First-principles data

the rubidium lithium magnesium selenide RbLiMgSe$_{2}$ in I-4m2, tetragonal was studied in SevenNet-0 (machine-learned potential) (remark: without LO-TO splitting), where its highest zone-center phonon frequency equals 311 cm⁻¹.
La$_{2}$SbTe in Cmme, orthorhombic was studied in DFT (PBEsol), where its volume equals 33.1 Å³ per atom.
Mn2Fe3Al4 in P-3m1 (at 8 GPa) was studied in WC, where its net magnetic moment equals 0.65 μB per atom.
the barium strontium cadmium oxide BaSrCd$_{4}$O$_{6}$ in C2/m, monoclinic was studied in evGW0@PBEsol, where its calculated smallest direct gap equals 1.897 eV.
Within EAM (force field), intermetallic Ta$_{8}$Co$_{3}$NiAl$_{12}$ in R-3m, rhombohedral (under 5 GPa pressure) (remark: doubtful: it relaxed to a cell whose proportions differ from the given one's by over 8%) is found to have a volume of 15.4 Å³ per atom.
Fe$_{6}$HfGe$_{4}$Si$_{2}$ in P6/mmm, hexagonal was studied in PET-OMat-S (machine-learned potential), where its volume equals 13.1 Å³ per atom.
CsGeO$_{6}$Br in P312, trigonal was studied in vdW-DF3-opt2, where its mean electron effective mass equals 0.67 electron masses.
Within r2SCAN+D3(BJ), the lutetium sulfide Lu$_{2}$S$_{3}$ in Pnma, orthorhombic is found to have a mean electron effective mass of 0.42 electron masses.
Within DFT (r2SCAN), Cs2NbBr4I2 in I4/mmm is found to have a volume of 38.7 Å³ per atom.
Within M11, the gold selenide Au$_{2}$Se in Pn-3m, cubic is found to have a calculated smallest direct gap of 8.000 eV.
intermetallic Be$_{2}$Hf in P6/mmm, hexagonal (+2.25% strain applied along the [11-20] axis) was studied in DFT (LDA), where its density of states within about 0.2 eV of the Fermi level equals 0.561 states/eV per atom, its mean Fermi velocity equals 4.627 10⁵ m/s, its energy relative to the unstrained cell equals 4.502 meV/atom and its uniaxial stress, positive in tension equals 5.141 GPa.
Within PET-OMAD-S (machine-learned potential), intermetallic PtAgSn$_{6}$ in R-3, rhombohedral is found to have a shear modulus (Hill average) of 10.57 GPa, a Young's modulus (Hill average) of 29.99 GPa, an elastic constant C11 of 88.08 GPa, an elastic constant C12 of 60.34 GPa, an elastic constant C13 of 55.76 GPa and an elastic constant C33 of 60.07 GPa.